DFT results

## Mo [Im-3m], substitutional-interstitial W-C pair (W on the Mo site), 108-site supercell
r2SCAN meta-GGA results
remark: not checked against measurements
binding energy (of the most stable configuration found, positive if they attract): 0.016 eV